Computed values

Q: What does PBE+D3(BJ) give for a two-dimensional crystal of ordered SnS₁.₅Se₀.₅ (Pmc2₁, no. 26) (layer count 2)?
A: The cleavage energy is 0.33 J/m^2.

Task: estimate the rev-vdW-DF2 result for a two-dimensional crystal of ScGe₂SbSe₅ (P3m1, no. 156) (layer count 1) (remark: doubtful).
Answer: CBM depth below vacuum 4.33 eV

Q: What does DFT (r2SCAN) give for a (10-10)-oriented hcp yttrium surface (film 15.6 angstroms in thickness) (remark: doubtful: it includes the strain energy of another functional's geometry)?
A: The surface formation energy is 1.05 J/m^2.

Task: estimate the DFT (r2SCAN) result for ordered Ga₀.₈Al₀.₂P (R3m, no. 160).
Answer: orientationally averaged effective hole mass (harmonic average) 0.254 m_e

Q: What does SevenNet-l3i5 (machine-learned potential) give for a Bi-on-Te substitution (Bi_Te) (site 2 of 3) in WMoSeTe₃ (P-3m1, no. 164) (on 1 of 18 sublattice sites) (remark: doubtful: it includes the strain energy of another functional's geometry)?
A: The ΔE_sub is 1.09 eV.

Task: estimate the WC result for InGaAlP₃ (P3m1, no. 156).
Answer: CBM effective mass 0.13 m_e

Q: What does EAM (force field) give for Ag3Au (P-3m1)?
A: The mean atomic volume is 17.0 A^3/atom.

Q: What does DFT-LDA give for a neutral Ag vacancy (V_Ag) in KAgTe (P4/nmm, no. 129) (24-atom supercell, elemental reference states) (remark: doubtful: it includes the strain energy of another functional's geometry)?
A: The defect formation enthalpy ΔH_f is 0.48 eV.